Computed values

thermal atomic layer deposition of TiSi₂ on the Si-terminated (021) surface of C49-phase TiSi₂ (lattice parameters a < c < b) using TiF₄ followed by SiH₃Cl, doses: 10 Pa for 2 s then 100 Pa for 10 s, with 5 s purges by a mean-field microkinetic model on r2SCAN+rVV10//rev-vdW-DF2 (worse than guessing on published processes) (remark: this model missed its lab check; some by-products' volatility is assumed; saturation is unsure, as dense layers rebuild the surface; self-limited growth, with solid TiCl3 favoured) -> net Si growth per cycle at 200 °C 0.63 atoms/nm², net Ti growth per cycle at 200 °C 0.41 atoms/nm²